Formula & Symmetry & experiment & Theory & Result \\
\hline
Ba2AgCuTe2F2 & P-4m2, no. 115 & - & r²SCAN shifted to the HSE06 gap & refractive index at long wavelengths 2.43; electronic permittivity 5.91; refractive index at 589 nm 2.62; birefringence at long wavelengths 0.119; birefringence at 589 nm 0.185; onset of direct absorption at 1 per μm 2.81 eV \\
tetragonal Rb$_{2}$CoNpO$_{6}$ & I4/mmm & - & r²SCAN+U shifted to the HSE06 gap & refractive index at long wavelengths 2.26; electronic permittivity 5.13; refractive index at 589 nm 2.50; birefringence at long wavelengths 0.455; birefringence at 589 nm 0.704; onset of direct absorption at 1 per μm 2.76 eV \\
C7H5F2NO2 & P212121 & - & r²SCAN+rVV10 shifted to the HSE06 gap & refractive index at long wavelengths 1.73; electronic permittivity 3.00; refractive index at 589 nm 1.78; birefringence at long wavelengths 0.046; birefringence at 589 nm 0.053; Abbe number 23 \\
MgFe4(PO4)4 & P-1 & - & r²SCAN+U shifted to the HSE06 gap & refractive index at long wavelengths 1.66; electronic permittivity 2.76; refractive index at 589 nm 1.70; birefringence at long wavelengths 0.044; birefringence at 589 nm 0.065; onset of direct absorption at 1 per μm 2.64 eV \\
NaCdZr2F11 & C2/m & - & r²SCAN shifted to the HSE06 gap & refractive index at long wavelengths 1.46; electronic permittivity 2.15; refractive index at 589 nm 1.47; birefringence at long wavelengths 0.026; birefringence at 589 nm 0.028; Abbe number 76 \\
monoclinic AgAl$_{5}$Te$_{8}$ & C2 & - & r²SCAN+rVV10 shifted to the HSE06 gap & refractive index at long wavelengths 2.74; electronic permittivity 7.50; refractive index at 589 nm 3.06; birefringence at long wavelengths 0.023; birefringence at 589 nm 0.093; onset of direct absorption at 1 per μm 2.20 eV \\
tetragonal Zr$_{2}$Pd$_{2}$GaSb & I$\bar{4}$2d & - & r²SCAN shifted to the HSE06 gap & refractive index at long wavelengths 4.32; electronic permittivity 18.7; refractive index at 589 nm 5.01; birefringence at long wavelengths 0.010; birefringence at 589 nm 0.488; onset of direct absorption at 1 per μm 0.98 eV \\
trigonal InRhTeO$_{6}$ & P$\bar{3}$1c & - & r²SCAN shifted to the HSE06 gap & refractive index at long wavelengths 2.19; electronic permittivity 4.79; refractive index at 589 nm 2.27; birefringence at long wavelengths 0.201; birefringence at 589 nm 0.238; onset of direct absorption at 1 per μm 3.12 eV \\
trigonal Fr$_{2}$RbBr$_{3}$ & P$\bar{3}$m1 & - & r²SCAN+rVV10 shifted to the HSE06 gap & refractive index at long wavelengths 1.64; electronic permittivity 2.69; refractive index at 589 nm 1.67; birefringence at long wavelengths 0.003; birefringence at 589 nm 0.004; Abbe number 37 \\
orthorhombic bismuth telluride & Fmm2 & Bi2Te3 (R-3m): refractive index 9.2; Bi2Te3 (phase not stated): electronic permittivity 85 (in the basal plane, 15 K, infrared reflectance) & r²SCAN shifted to the HSE06 gap + SOC & refractive index at long wavelengths 5.47; electronic permittivity 29.9; refractive index at 589 nm 4.36; birefringence at long wavelengths 0.878; birefringence at 589 nm 1.144; onset of direct absorption at 1 per μm 0.29 eV \\
monoclinic Sr$_{6}$Bi$_{2}$PN & P2$_{1}$/c & - & r²SCAN+rVV10 shifted to the HSE06 gap & refractive index at long wavelengths 2.98; electronic permittivity 8.90; refractive index at 589 nm 3.67; birefringence at long wavelengths 0.030; birefringence at 589 nm 0.093; onset of direct absorption at 1 per μm 1.15 eV \\
monoclinic K$_{2}$AcUS$_{4}$ & P2/m & - & r²SCAN+rVV10 shifted to the HSE06 gap & refractive index at long wavelengths 2.40; electronic permittivity 5.75; refractive index at 589 nm 1.96; birefringence at long wavelengths 0.524; birefringence at 589 nm 0.298; onset of direct absorption at 1 per μm 1.02 eV \\
orthorhombic Na$_{8}$As$_{2}$Po & Immm & - & r²SCAN shifted to the HSE06 gap + SOC & refractive index at long wavelengths 2.71; electronic permittivity 7.33; refractive index at 589 nm 3.06; birefringence at long wavelengths 0.102; birefringence at 589 nm 0.128; onset of direct absorption at 1 per μm 0.85 eV \\
trigonal Tl$_{2}$Y$_{2}$Te$_{3}$S & P3m1 & - & r²SCAN shifted to the HSE06 gap + SOC & refractive index at long wavelengths 2.93; electronic permittivity 8.61; refractive index at 589 nm 3.39; birefringence at long wavelengths 0.137; birefringence at 589 nm 0.155; onset of direct absorption at 1 per μm 2.44 eV \\
pyrochlore Tl$_{2}$Mn$_{2}$O$_{7}$ & - & - & r²SCAN+U shifted to the HSE06 gap & refractive index at long wavelengths 2.71; electronic permittivity 7.36; refractive index at 589 nm 3.00; onset of direct absorption at 1 per μm 1.95 eV; theoretical onset above band gap 0.76 eV; onset of direct absorption at 10 per μm 2.86 eV \\
MgSc2Te4 & Fd-3m & - & r²SCAN shifted to the HSE06 gap + SOC & refractive index at long wavelengths 2.87; electronic permittivity 8.25; refractive index at 589 nm 3.63; onset of direct absorption at 1 per μm 1.57 eV; theoretical onset above band gap 0.73 eV; onset of direct absorption at 10 per μm 2.09 eV \\
monoclinic aluminum monosulfide & C2/m & - & r²SCAN+rVV10 shifted to the HSE06 gap & refractive index at long wavelengths 2.27; electronic permittivity 5.16; refractive index at 589 nm 2.38; birefringence at long wavelengths 0.073; birefringence at 589 nm 0.087; Abbe number 16 \\
trigonal CsNaSiH$_{6}$ & P312 & - & r²SCAN shifted to the HSE06 gap & refractive index at long wavelengths 1.65; electronic permittivity 2.73; refractive index at 589 nm 1.69; birefringence at long wavelengths 0.020; birefringence at 589 nm 0.023; Abbe number 23 \\
monoclinic GaSnF$_{4}$ & C2/m & - & r²SCAN shifted to the HSE06 gap & refractive index at long wavelengths 1.75; electronic permittivity 3.08; refractive index at 589 nm 1.80; birefringence at long wavelengths 0.065; birefringence at 589 nm 0.077; Abbe number 22 \\
rhombohedral Cu$_{2}$ReCl$_{6}$ & R$\bar{3}$ & - & r²SCAN+rVV10 shifted to the HSE06 gap & refractive index at long wavelengths 2.30; electronic permittivity 5.27; refractive index at 589 nm 2.75; birefringence at long wavelengths 0.285; birefringence at 589 nm 0.596; onset of direct absorption at 1 per μm 2.30 eV \\
triclinic FrCuFeF$_{6}$ & P1 & - & r²SCAN+U shifted to the HSE06 gap & refractive index at long wavelengths 1.55; electronic permittivity 2.40; refractive index at 589 nm 1.56; birefringence at long wavelengths 0.050; birefringence at 589 nm 0.057; Abbe number 45 \\
tetragonal Mg$_{30}$ZnVO$_{32}$ & P4/mmm & - & r²SCAN+U shifted to the HSE06 gap & refractive index at long wavelengths 1.72; electronic permittivity 2.95; refractive index at 589 nm 1.74; birefringence at long wavelengths 0.000; birefringence at 589 nm 0.000; Abbe number 61 \\
triclinic C$_{26}$H$_{24}$CoN$_{2}$O$_{12}$ & P$\bar{1}$ & - & r²SCAN+rVV10 shifted to the HSE06 gap & refractive index at long wavelengths 1.71; electronic permittivity 2.92; refractive index at 589 nm 1.74; birefringence at long wavelengths 0.336; birefringence at 589 nm 0.379; Abbe number 26 \\
K2CaI2Br2 & Immm & - & r²SCAN+rVV10 shifted to the HSE06 gap & refractive index at long wavelengths 1.79; electronic permittivity 3.21; refractive index at 589 nm 1.83; birefringence at long wavelengths 0.050; birefringence at 589 nm 0.058; Abbe number 28 \\